[DFT-r2SCAN] BeMn₃Te₄ (P4̄m2), +0.75% uniaxial strain along [110]: avg. transverse strain ε_T = -0.288 %